thermal atomic layer deposition of rhodium on Rh(111) from (1,3-butadiene)(cyclopentadienyl)rhodium with H2 as the co-reactant, doses: 10 Pa for 2 s then 100 Pa for 10 s, with 5 s purges
functional: a mean-field microkinetic model on r²SCAN+rVV10//rev-vdW-DF2 (worse than guessing on published processes)
remark: this model missed its lab check; the precursor already loosens a ligand as it lands; the model has no sink for the precursor's carbon, so any that stays limits growth; the slab's lower magnetic state isn't used; the window has gaps
lowest temperature of the ALD window (scanned from 50 to 400 °C): 50 °C

thermal ALD of Ru on Ru(0001) using sequential pulses of Ru(acac)3, HI and H2, doses: 10 Pa for 2 s then 100 Pa for 10 s then 100 Pa for 10 s, with 5 s purges, acac: acetylacetonate
functional: a mean-field microkinetic model on r²SCAN+rVV10//rev-vdW-DF2 (worse than guessing on published processes)
remark: this model missed its lab check; the model has no sink for the precursor's carbon, so any that stays limits growth
lowest temperature of the ALD window (scanned from 50 to 400 °C): 300 °C

thermal atomic layer deposition of Ir on Ir(111) from IrCl(CO)3 and B2H6, with IrCl(CO)3 dosed first, doses: 10 Pa for 2 s then 100 Pa for 10 s, with 5 s purges
functional: a mean-field microkinetic model on rev-vdW-DF2 (worse than guessing on published processes)
remark: this model missed its lab check; the model has no sink for the precursor's carbon, so any that stays limits growth; saturation is unsure, as dense layers rebuild the surface; rests on which adsorbates are assumed to crowd each other; the film may be impure
lowest temperature of the ALD window (scanned from 50 to 400 °C): 100 °C

thermal atomic layer deposition of molybdenum on the Mo(321) surface using CpMo(CO)2NO followed by O3 and then H2, doses: 10 Pa for 2 s then 100 Pa for 10 s then 100 Pa for 10 s, with 5 s purges
functional: a mean-field microkinetic model on optB88-vdW//rev-vdW-DF2 (worse than guessing on published processes)
remark: this model missed its lab check; every site acts as a step edge in the model; the model has no sink for the precursor's carbon, so any that stays limits growth; saturation is unsure, as dense layers rebuild the surface
lowest temperature of the ALD window (scanned from 50 to 400 °C): 325 °C